hydroxylated alpha-phase Al2O3 (0001) with 15.3 × 10¹⁴ bridging OH groups per cm², C atom (in C8H17Cu2N2; bonded to 2 N and C) of the adsorbed product of the step O-H* + [Cu(iPr-amd)]2 → O-Cu2(iPr-amd)* + HiPr-amd (iPr-amd = N,N'-diisopropylacetamidinato), θ = 0.73 nm⁻²
functional: r2SCAN ΔSCF on r2SCAN+rVV10 geometries
remark: not checked against measurements; the product may have lower forms
initial-state part of the C 1s shift (relative to C bonded to 2 N and C in gaseous [Cu(iPr-amd)]2): -0.02 eV

Ru(0001)-(2×2) with 0.25 ML of O in hcp sites, C atom (bonded to H, 2 C and Ru; one of 7 alike) of intact adsorbed Ru(EtCp)2, θ = 0.99 nm⁻²
functional: r2SCAN ΔSCF on r2SCAN+rVV10 geometries
remark: not checked against measurements
initial-state part of the C 1s shift (relative to C bonded to H, 2 C and Ru in gaseous Ru(EtCp)2, a mean over 7 such atoms, after adding the adsorbate-free surface's work function): 1.39 eV

bare Si(111), with adatoms and rest atoms (2×2), C atom (in C5H7O2; bonded to 3 H and C; one of 2 alike) of reacted acetylacetone (enol) (split into C5H7O2 (on Si) and H (on Si)), θ = 0.65 nm⁻²
functional: r2SCAN ΔSCF on r2SCAN+rVV10 geometries
remark: not checked against measurements; the real surface's full reconstruction is left out; other products may be lower
initial-state part of the C 1s shift (relative to C bonded to 3 H and C in gaseous Hacac, a mean over 2 such atoms): 1.17 eV

bare β-Si3N4 (0001) surface, C atom (in C12H9Co2O6; bonded to O and Co; C-O 1.14 Å, C-Co 1.77 Å; one of 3 alike) of reacted dicobalt hexacarbonyl tert-butylacetylene (split into C12H9Co2O6 (on N and Si) and H (on N)), θ = 0.67 nm⁻²
functional: r2SCAN ΔSCF on r2SCAN+rVV10 geometries
remark: not checked against measurements; the surface is metastable, as it has a lower form; other products may be lower
initial-state part of the C 1s shift (relative to C bonded to O and Co in gaseous CCTBA, a mean over 6 such atoms): 0.03 eV

α-cristobalite SiO2(101) with 4.9 single silanols per nm², C atom (in C9H17HfN2O3; bonded to H and 2 C; C-C 1.34 to 1.49 Å) of the adsorbed product of the step O-Hf(C5H5)(NMe2)2* + O3 → O-Hf(NMe2)2(C5H5O3)* (earlier: HfCp(NMe2)3 binds at O-H and loses NMe2 as HNMe2), coverage 0.61 per nm²
functional: r2SCAN ΔSCF on r2SCAN+rVV10 geometries
remark: not checked against measurements; the product may have lower forms
initial-state part of the C 1s shift (relative to C bonded to H, 2 C and Hf in gaseous HfCp(NMe2)3): -0.08 eV